Simulation summary

Calculations on a film of F-43m ThNiSn(110) on P4_2/mnm ZnF2(100) with r2SCAN+rVV10 with HSE06 band edges yield a valence offset (film less substrate) of 4.96 eV and a conduction offset (film less substrate) of -0.962 eV.

Calculations on a film of P-3m1 SrMg2Bi2(0001) on P4_2/mnm CoF2(101) with r2SCAN+rVV10 with HSE06 band edges yield a valence offset (film less substrate) of 3.41 eV and a conduction offset (film less substrate) of -0.995 eV.

Calculations on P21/c As2Se3(010) on Pbam PbZrO3(100) with r2SCAN+rVV10 with HSE06 band edges yield a valence offset (film less substrate) of 0.740 eV and a conduction offset (film less substrate) of -0.829 eV.

Calculations on a film of P4/nmm SrHCl(001) on P4_2/m PdS(001) with r2SCAN+rVV10 with HSE06 band edges yield a valence offset (film less substrate) of -1.28 eV and a conduction offset (film less substrate) of 2.88 eV.

With r2SCAN+rVV10 with HSE06 band edges, we obtain for P3121 Te(10-10) on P4/nmm LaCuOSe(100) a valence offset (film less substrate) of 0.133 eV and a conduction offset (film less substrate) of -2.08 eV.

Calculations on a film of R-3 CaSnO3(0001) on P6_3/mmc MoTe2(0001) with r2SCAN+rVV10 with HSE06 band edges yield a valence offset (film less substrate) of -0.389 eV and a conduction offset (film less substrate) of 3.21 eV.

With r2SCAN+rVV10 with HSE06 band edges, we obtain for a film of Pmn2_1 Cu2MgSiS4(010) on P2_1/c TaON(111) a valence offset (film less substrate) of 1.41 eV and a conduction offset (film less substrate) of 1.44 eV.

With r2SCAN+rVV10 with HSE06 band edges, we obtain for I41/amd ScVO4(100) on Fm-3m ThO2(111) a valence offset (film less substrate) of -2.11 eV and a conduction offset (film less substrate) of -4.00 eV.

With r2SCAN+rVV10 with HSE06 band edges, we obtain for a film of Pnma SrSnO3(010) on Fd-3m Ge(100) a valence offset (film less substrate) of -3.11 eV and a conduction offset (film less substrate) of -0.211 eV.

With r2SCAN+rVV10 with HSE06 band edges, we obtain for a film of C2/c CaGa4O7(100) on P4_2/mnm SnO2(101) a valence offset (film less substrate) of -0.872 eV and a conduction offset (film less substrate) of 0.760 eV.

With r2SCAN+rVV10 with HSE06 band edges, we obtain for a film of Fm-3m Cs2ZrCl6(111) on R-3m KTbS2(0001) (remark: 4f levels left out) a valence offset (film less substrate) of -3.69 eV and a conduction offset (film less substrate) of -1.90 eV.

With r2SCAN+rVV10 with HSE06 band edges, we obtain for a film of Fm-3m AgCl(100) on P-3m1 SnSe2(0001), lattice match 2 a valence offset (film less substrate) of 0.382 eV and a conduction offset (film less substrate) of 1.47 eV.